First-principles data

At the PBEsol on r2SCAN+rVV10 geometries level, an unsupported 3-cation-layer HfO2 (100) slab cleaved from the monoclinic P21/c phase (without adsorbed species) (remark: not checked against measurements; it may have no barrier to the lower form; only metastable) shows an E_surf (mean of both faces) of 2.19 J/m², a total energy relative to the bulk m-phase (P21/c) of 1236.9 meV per cation and a magnitude of the vacuum-level step across the film of 1.05 eV.
According to r2SCAN+rVV10, a Pca2_1 ZrO2 (111) slab in vacuum (5 cation layers) (polar c axis, 1 O replaced by N on the positive surface and 1 by F on the negative surface per 46 Å² cell) (remark: not checked against measurements) has an E_surf (mean of both faces, relative to the crystal and free HF and NH3 and H2O at 0 K) of 1.60 J/m², an energy relative to the bulk monoclinic (P21/c) phase and free HF and NH3 and H2O at 0 K of 491.6 meV per cation, an E(parent bulk) − E(monoclinic P21/c bulk) of 34.8 meV per cation, an energy change from the bare film (per pair of charges put on the faces, taking up HF and NH3 and giving off H2O, negative if favorable) of 0.060 eV, a vacuum level (VL) offset of the +P face with respect to the −P face of -0.31 eV and a change in ionization potential relative to the bare film (from the bulk VBM, averaged over both surfaces) of -0.44 eV.
At the r2SCAN+rVV10 level, a free-standing (110) film of 6 cation layers cut from tetragonal (P42/nmc) Hf0.5Zr0.5O2 (indexed on a 3.6 × 3.6 × 5.2 Å cell, Hf and Zr in alternate planes, with 2 × (O replaced by NH) on each face per 26 Å² cell) (remark: not checked against measurements; it may have no barrier to the lower form; only metastable) shows an E_surf (mean of both faces, relative to the crystal and free NH3 and H2O at 0 K) of 3.27 J/m², an energy with respect to the bulk monoclinic (P21/c) phase and isolated NH3 and H2O molecules at 0 K of 987.1 meV per cation, a reaction energy relative to the bare film per O replaced by NH, with NH3 consumed and H2O released (negative if favorable) of 0.882 eV and an energy relative to the most stable structure found for this film of 77 meV per cation.
At the r2SCAN+rVV10 level, a free-standing (101)-cut membrane of rutile-structured TiO2 (P42/mnm) comprising 6 cationic layers (2 by 1 cell, each surface having taken up 2 HF for every 50 Å²) (remark: not checked against measurements) shows an E_surf (mean of both faces, relative to the crystal and free HF at 0 K) of 0.16 J/m² and an E_ads per HF on the clean slab (negative if exothermic) of -2.030 eV.